* Ti3CN2 (1 0 0) surface (C2/m, no. 12), d_slab = 9.0 Å: GGA-PBEsol specific surface energy 3.56 J/m²
* GaAlAsSb (R3m), (11-20) surface, 8.3 Å film: GGA-PBEsol IP 4.92 eV